Computed values

Cu substituting for Cd in CdInAsS (R3m) (1 in 7) was studied in PBEsol, where its energy of substitution equals 1.22 eV.
Within r2SCAN+rVV10, the cubic NiSb2 (001) surface (Pa-3, cubic) (thickness t = 12.4 Å) is found to have a surface energy σ of 0.86 J m⁻².
Within r2SCAN+rVV10, Hf2MoTi2S5Se5 (Cm) (remark: doubtful: the cell and its end members may not have kept one structure) is found to have an alloy formation enthalpy from the Cm parent compounds Hf3Ti2S5Se5 and Mo3Ti2S5Se5 of 27.29 meV/atom.
A neutral Cu monovacancy (VCu) in monoclinic SrRuCuO5 (C2/c, monoclinic) (32-atom simulation cell, with respect to the elemental phases) was studied in optB88-vdW (remark: doubtful: it includes the strain energy of another functional's geometry), where its ΔEf equals 2.08 eV.